Calculated properties

Compound & Symmetry & System & Functional & Strain normal to the (0001) plane [%] \\
\hline
ordered Mg0.5Cd0.5Te & #156 & +0.75% biaxial strain in the (0001) plane & GGA-PBEsol & -0.629 \\